Computed values

formula & system & functional & remark & mean distance from titanium to the coordinated chlorine atoms [Å] & average titanium–oxo bond length [Å] & average Ti–O distance to the hydroxo ligands [Å] & average Ti–O$_{w}$ bond distance [Å] & number of H-bonds donated to outer-shell waters & number of HOH···solute hydrogen bonds from the outer waters \\
\hline
aqueous [TiOCl2(OH)2(H2O)]²⁻ & octahedral, singlet & B3LYP-D4/C-PCM with 12 explicit outer waters & a species often fell apart among outer waters & 2.910 & 1.687 & 1.892 & 2.117 & 3 & 9 \\